{"formula": "oxygen vacancy in amorphous indium–zinc oxide (In:Zn atomic ratio 1:3)", "case": "Δμ = 0 relative to ½O2, E_F = CBM, sample 7 with 153 atoms", "xc": "HSE06 (relaxed in HSE06)", "remark": "a learned potential made the glass; not checked against measurements", "lowest defect formation energy over all sites, charge state +2 [eV]": 1.19, "lowest defect formation energy over all sites, charge state 0 [eV]": 1.82}